| compound | space group | system | method | remark | result |
|---|---|---|---|---|---|
| β-Si₃N₄(0001) with 6.0 NH₂/nm² and 6.0 NH/nm² | - | band of the bend of NH bonded to two Si (the highest in wavenumber of 3 such; one mode per cell) at the reacting site after the step N-H* + SiMe2(NMe2)2 → N-SiMe2(NMe2)* + HNMe2, 1.5 nm² surface cell | DFT-PBEsol | not checked against measurements; the product may have lower forms | infrared intensity (per cell, field normal to the surface) 87 km/mol |
| [Sr(C₆H₅O₇)(H₂O)₅]- (solvent: water) | - | dodecahedral, singlet, ligand bound by 1 alcohol OH and 2 carboxyl O, protonated at coordinated alcohol O; ligand, in any protonation state: citrate | ωB97M-V/SMD//B3LYP-D4 with 12 explicit outer waters | - | total intrinsic atomic orbital charge on the outer waters -0.25 e |
| H₂* + O* -> OH* + H* step on the Ru(101̄1) slab | - | - | rev-vdW-DF2 | not checked against measurements | reaction energy (each species adsorbed separately) -0.22 eV |
| initially bare MgO(100), after adsorbing 0.7 HBr per nm² | - | 1.41 nm² cell | rev-vdW-DF2//r2SCAN+rVV10 | - | shift of the vacuum level from the unmodified surface (against the potential deep in the slab) 0.95 eV |
| InGaZnO₄ quenched into the amorphous state at 270 K ps⁻¹ | - | In atom (bonded to 6 O; 2.59 Å from the defect) at an O vacancy holding two H (charge +2; as one H on metal and a hydroxyl; the missing O was bonded to 2 In and 2 Zn; nearest metals Zn at 1.7 Å, Zn at 1.9 Å, In at 2.9 Å, In at 3.4 Å and Ga at 3.5 Å) | DFT (r2SCAN) | not checked against measurements; a learned potential made the glass; includes a lasting rearrangement of the glass; without the cell's charged background, about 0.2 eV higher per unit of positive charge; with the core hole its sign may differ | initial-state In 1s binding-energy shift (relative to its element's mean in the defect-free film) 0.08 eV; initial-state In 1s binding-energy shift (relative to the same atom without the defect) 0.23 eV |
| monoclinic HfO2 | P21/c | Fe on Hf's site, net spin 6 μB at charge +2 and 5 μB at charge +1 | DD-r2SCAN | the same atoms are lower as another defect; the spin is unsure; such values missed their lab check | effective phonon energy (charge +2, along the +2/+1 configuration coordinate) 28 meV; relaxation energy (charge +1, from the geometry of charge +2) 1.30 eV; Huang Rhys factor (charge +1, from the geometry of charge +2) 37; effective phonon energy (charge +1, along the +2/+1 configuration coordinate) 30 meV; emission width at 0 K (electron capture at charge +2) 0.54 eV |
| formation of [VO₂(C₂H₄NO₂)(H₂O)] and H₂O from [VO(OH)₃] and C₂H₅NO₂ in aqueous solution | - | ligand, in any protonation state: glycinate | ωB97M-V/SMD//B3LYP-D4 with no outer waters | not checked against measurements, and ωB97M-V/SMD's mean absolute error on binding constants is 8.1 log units | log10 of the equilibrium constant at 25 °C 1.0; standard Gibbs energy of reaction at 25 °C -5.9 kJ/mol |
| F substituting for one Mo atom at a depth of 1.4 Å in Mo(100) | - | relaxed F position: off-site | rev-vdW-DF2 | this method missed its lab check on pure metals; metastable, as a structure with a displaced host atom lies over 1 eV lower | substitution energy (F taken from gaseous HF minus ½ H2, Mo returned to solid Mo) 3.35 eV; segregation energy (from the like site 4.6 Å deep, negative if this site is favored) -0.67 eV |
| a-SiO₂ (1.4 free OH nm⁻²) | - | etch step (*O)3Si(OH) + H2O(g) → (*O)2Si(OH)2 + *OH (H2O breaking the Si-O back bond), initial d(Si-O) = 1.62, 1.64, 1.64, 1.66 Å at the reacting Si, 1.66 Å bond broken, cell area 1.45 nm² | HSE06-D3(BJ)//r2SCAN+rVV10 | one patch of a glass that a learned potential made; one site of one small amorphous model; other bonds change too; the surface is metastable, as it has a lower form | calculated gap of the thin slab with its surface states (with the products adsorbed) 6.86 eV |
| bulk Y2O3 | Ia-3 | etch reaction 1/2 Y2O3(s) + 3 HCl(g) + NH3(g) → YCl3(NH3)(g) + 1.5 H2O(g) | rev-vdW-DF2//r2SCAN+rVV10 | only r2SCAN+rVV10 has a lab check's verdict | overall reaction energy per atom removed -0.29 eV |
| zb-Al₀.₆₇Sc₀.₃₃N:Ti with Ti on 6.25% of cation sites and compensating cation vacancies on 2.08% | - | fully relaxed Al₂₈Sc₁₆Ti₃N₄₈ supercell, one special quasi-random structure | DFT-PBEsol | not checked against measurements | energy relative to the wurtzite phase 123.2 meV per formula unit |
| Σ57 (445)[1-10] symmetric tilt grain boundary in CsCl-type NiAl | - | - | DFT-PBEsol | not checked against measurements; the cut leaves faces that lie above the crystal's plain ones | work of separation 3.86 J/m² |
| perovskite SrTiO3 | - | (111) film clamped to the lattice of SrIrO3, space group Cc | DFT (LDA) | not checked against measurements | strain energy relative to the stress-free cell 12.9 meV per formula unit; mean in-plane stress (positive if tensile) 3.5 GPa; imposed biaxial strain (positive if tensile) 1.05 % |
| a free-standing (11-20) film of 10 cation layers cut from wurtzite (P63mc) AlN | - | with 1 HF taken up on each face per 27 Å² cell | r2SCAN+rVV10 | not checked against measurements; sensitive to the arrangement of H | magnitude of the difference between its faces' vacuum levels 0.01 eV; change in ionisation energy from the bare film (from the bulk band edge, mean of both faces) 1.09 eV |
| W(110) (clean surface) | - | MoOF4 adsorbed on a full inhibitor layer of (dimethylamino)trimethylsilane (bound by SiMe3(NMe2) → SiC5H14N* + ½ H2; 2.0 per nm²), surface cell area 1.48 nm² | transition-state theory on optB88-vdW//r2SCAN+rVV10 | not checked against measurements; with estimated vibrations | Arrhenius activation energy of molecular desorption (400 °C) 1.60 eV; log10 of the rate constant of molecular desorption in s⁻¹ (250 °C) 3.1; log10 of the rate constant of molecular desorption in s⁻¹ (400 °C) 6.5; log10 of the rate constant of molecular desorption in s⁻¹ (550 °C) 8.7 |
| one Cu atom on free-standing pristine monolayer GaSe | - | - | r2SCAN+rVV10 | this method missed its lab check | binding energy (at its deepest site, against the free atom, positive if bound) 1.84 eV; energy relative to the free atom (at the transition state for passing through) -0.83 eV; energy relative to bulk Cu (at its deepest site) 2.30 eV; energy relative to bulk Cu (at the transition state for passing through) 3.31 eV |
| gas-phase ligand exchange Rh(acac)(cod) + BH3 → RhH(cod) + BH2OC(CH3)(CHC(CH3)(O)) | - | acac: acetylacetonate, cod: 1,5-cyclooctadiene | ωB97M-V//ωB97X-D3(BJ) | - | Eckart tunneling factor at the highest transition state (100 °C) 1; Eckart tunneling factor at the highest transition state (200 °C) 1; Eckart tunneling factor at the highest transition state (300 °C) 1; Eckart tunneling factor at the highest transition state (400 °C) 1 |
| non-crystalline HfAl₂O₅ | - | reaction Hf-O + HF → Hf-F + H-O of one molecule with one Hf-O bond, single typical site: bond length 2.29 Å, Hf under attack with 7 O neighbors, departing O with 3 Hf neighbors and angles to the bond of 94° and 103° | r2SCAN on r2SCAN+rVV10 geometries | the same calculation in r2SCAN+rVV10 missed its lab check on reaction energies; a learned potential made the glass; other bonds change too; the search is unsure in glasses with a metal; the molecule falls apart with no barrier | reaction energy (from the free gas and the empty glass, negative if favourable) -0.55 eV |
| Co adatom layer on Co/Si-terminated CoSi₂(110) | - | supercell area of 1.21 nm² | rev-vdW-DF2 | - | work function (0.8 per nm²) 5.11 eV; mean Bader charge per adsorbate (0.8 per nm²) -0.25 e; work function (2.5 per nm²) 4.99 eV; mean Bader charge per adsorbate (2.5 per nm²) -0.42 e; work function (4.9 per nm²) 5.02 eV; mean Bader charge per adsorbate (4.9 per nm²) -0.40 e |
| hydroxylated hexagonal La2O3(0001), with 10.0 OH per nm² | - | reaction OH* + MeSO3H → O3SMe* + H2O (surface group's replacement), 1.20 nm² cell | r2SCAN+rVV10 | the product isn't quite the equation's | length of the new La-O bond in the product 2.67 Å |
| ordered Hf₀.₅Zr₀.₅O₂ | Pc | Ge-on-Hf substitution, ordered alloy, ground-state structure in each charge state | hybrid DFT (HSE06) | the supercell may bias an open shell's anisotropy; not checked against measurements | lowest principal value of the elastic dipole (positive if it expands the crystal) (charge +1, Fermi level at the valence band top) -5.4 eV; middle principal value of the elastic dipole (positive if it expands the crystal) (charge +1, Fermi level at the valence band top) -0.3 eV; highest principal value of the elastic dipole (positive if it expands the crystal) (charge +1, Fermi level at the valence band top) 5.9 eV |
| interstitial O in amorphous Ga-Zn-O with an Ga/Zn atomic ratio of 2/1 | - | where at net charge 0 the defect is a peroxide dumbbell, its two O ends bound to Ga at 2.06/2.22 Å and 1.95/2.08 Å respectively | DD-PBE0 | a learned potential made the glass; not checked against measurements, and a related check on crystals missed; a single hole may be bound too weakly; one site in one model | effective correlation energy U -0.36 eV |
| Cu_Mo in MoSi₂(101̄1) (hexagonal, Si termination, site depth 2.4 Å) | - | - | rev-vdW-DF2 | this method missed its lab check on pure metals | substitution energy (Cu taken from solid Cu, Mo returned to solid Mo) 2.08 eV; segregation energy (from the like site 4.6 Å deep, negative if this site is favored) -0.66 eV |
| reaction of WCl₅ with N₂H₄ to form W(NH₂NH)Cl₄ and HCl in the gas phase | - | - | ωB97X-D3(BJ) | - | transition-state entropy at 298 K and 1 bar (relative to the separated reactants, doublet path, step 1 of 2) -193.5 J/(mol K); zero-point contribution to the transition-state enthalpy (relative to the separated reactants, doublet path, step 1 of 2) 7.7 kJ/mol |
| zinc-blende CdS | - | P in an interstitial position | G₀W₀@r2SCAN + r2SCAN relaxation energies | a lower state may be missing; not converged with the cell's size; not checked against measurements | transition level above valence band (0/-1) 2.07 eV |
| beta-Ga₂O₃ | C2/m | diffusion of interstitial Cl, path: the lowest for long-range travel along one line, charge -1 | DFT-PBEsol | a rival form or path lies close; not checked against measurements | migration volume (positive if pressure raises the barrier) 0.0 Å³; slope of the migration barrier with tensile biaxial strain in the (001) plane -16 meV/%; slope of the migration barrier with tensile strain under uniaxial stress along [100] 22 meV/% |
| TiN (titanium nitride) | Fm3̄m | diffusion of interstitial Ar, in its equilibrium configuration Ar kicks out a host N and occupies its site, at the rate-limiting transition state for 3D diffusion, Ar coordinated by 4 N and 4 Ti, host N displaced off-lattice | DFT (r2SCAN) | rough, from a coarse k-mesh | relaxation volume 27.4 Å³ |
| elementary step CH₂CH(O)CHC* + O* → CHCH(O)CHC* + OH* on Ir(111) | - | - | optB88-vdW//rev-vdW-DF2 | not checked against measurements | reaction energy (each species adsorbed separately) 0.70 eV |
| polar Pca2₁ phase of ZrO₂ with 6.25 cat.% Ce | - | polar-phase (111) in-plane lattice, ε_∥ = +3%, this phase in its lowest-energy epitaxial orientation, single quasirandom Zr₃₀Ce₂O₆₄ supercell | r2SCAN+rVV10 | not checked against measurements | shortest edge of the pseudocubic cell 5.156 Å; middle edge of the pseudocubic cell 5.159 Å; longest edge of the pseudocubic cell 5.357 Å |
| two-atom system of uncharged Y and Pd in free space | - | zero of energy at infinitely separated atoms, lowest electronic state obtained | scalar-relativistic CCSD(T) | not checked against measurements | interaction energy (0.3 Å apart) 10674.5 eV; interaction energy (0.45 Å apart) 3612.0 eV; interaction energy (0.5 Å apart) 2611.5 eV; interaction energy (0.6 Å apart) 1480.5 eV; interaction energy (0.7 Å apart) 887.9 eV; interaction energy (0.8 Å apart) 532.9 eV |
| electron-impact fragmentation of TiF(OH)₃ gas into the cation Ti(OH)₃⁺ and the atomic anion F⁻ | - | - | r2SCAN-D4//ωB97X-D3(BJ) | not checked against measurements | thermochemical threshold energy at 0 K 9.90 eV |
| interstitial O₂ molecule in amorphous In-Ga-Zn oxide (In:Ga:Zn = 4:1:1) | - | - | hybrid DFT (HSE06) | a learned potential made the glass; not checked against measurements, and a related check on crystals missed | standard deviation over sites beside voids of the transition level (0/-2) 0.19 eV; standard deviation over sites beside voids of the transition level (0/-1) 0.19 eV; standard deviation over sites beside voids of the transition level (-1/-2) 0.36 eV |